Calculated properties

formula, symmetry, case, theory, remark, result
Ir, Fm3̄m, "isolated 1.78 nm thick (111) slab, 8-atomic-layer slab, ordered O adsorption on the top side at a coverage of 7.8 × 10¹⁴ atoms/cm², conduction along [101̄] at 300 K", r²SCAN, not checked against measurements, width-normalized ballistic conductance 32.0 G₀/nm; ballistic conductance per unit area 1.39 ×10¹⁵ S/m²; ratio of ballistic conductance per cross-sectional area to that of the bulk 0.694; conductivity normalised by its bulk value at the same constant τ 0.488; ballistic conductance normalised by that of the bare film for the same transport direction 0.801
Cu, Fm3̄m, "isolated 5.06 nm thick (110) slab, 40-layer slab at 300 K, current in the [11̄0] direction", PBEsol on rescaled r2SCAN geometries, not checked against measurements, width-normalized ballistic conductance 75.6 G₀/nm; ballistic conductance per unit area 1.16 ×10¹⁵ S/m²; ratio of ballistic conductance per cross-sectional area to that of the bulk 0.982; conductivity normalised by its bulk value at the same constant τ 0.927
CoSi₂, Fm3̄m, "isolated 1.84 nm thick (111) slab, 18-atomic-layer slab, both surfaces Si-terminated, unrelaxed spacing of 0.77 Å to the subsurface Co layer, ordered H adlayer (8.2 atoms/nm²) on the top surface, T = 300 K, transport along [12̄1]", PBEsol on rescaled r2SCAN geometries, not checked against measurements, ballistic Landauer conductance per unit width at μ − E_F = -0.2 eV 17.5 G₀/nm; ballistic Landauer conductance per unit width at μ − E_F = -0.1 eV 16.1 G₀/nm; ballistic Landauer conductance per unit width at μ − E_F = +0.1 eV 15.5 G₀/nm; ballistic Landauer conductance per unit width at μ − E_F = +0.2 eV 14.4 G₀/nm
Rh, Fm3̄m, "isolated 1.14 nm thick (100) slab, 6-atomic-layer slab, ordered F adsorption on the top side at a coverage of 6.9 × 10¹⁴ atoms/cm², conduction along [001] at 300 K", r²SCAN, not checked against measurements, width-normalized ballistic conductance 20.8 G₀/nm; ballistic conductance per unit area 1.41 ×10¹⁵ S/m²; ratio of ballistic conductance per cross-sectional area to that of the bulk 0.593; conductivity normalised by its bulk value at the same constant τ 0.374; ballistic conductance normalised by that of the bare film for the same transport direction 0.749
MoSi₂, I4/mmm, "isolated 0.23 nm thick (110) slab, 1 monolayer, 300 K, transport along [11̄1̄]", r²SCAN, "not checked against measurements; magnetic here, unlike the bulk, perhaps spuriously", width-normalized ballistic conductance 4.88 G₀/nm; ballistic conductance per unit area 1.67 ×10¹⁵ S/m²; ratio of ballistic conductance per cross-sectional area to that of the bulk 12.3; conductivity normalised by its bulk value at the same constant τ 16.1; relative contribution of the majority spin channel to the total ballistic conductance 46 %
NiAl, Pm-3m, "free-standing 1.21 nm thick (110) film, 6 atomic layers, with 8.6 H atoms/nm² adsorbed in an ordered layer on the top face, 300 K, current along [001]", r²SCAN, not checked against measurements, width-normalized ballistic conductance 12.2 G₀/nm; ballistic conductance per unit area 0.779 ×10¹⁵ S/m²; ratio of ballistic conductance per cross-sectional area to that of the bulk 0.789; conductivity normalised by its bulk value at the same constant τ 0.605; ballistic conductance normalised by that of the bare film for the same transport direction 0.781
MoP, P-6m2, "free-standing 1.12 nm thick (10-10) film, 8 atomic layers, unlike faces with the top one P-terminated, 300 K, current along [1-210]", PBEsol on rescaled r2SCAN geometries, not checked against measurements, width-normalized ballistic conductance 8.12 G₀/nm; ballistic conductance per unit area 0.565 ×10¹⁵ S/m²; ratio of ballistic conductance per cross-sectional area to that of the bulk 0.900; conductivity normalised by its bulk value at the same constant τ 0.516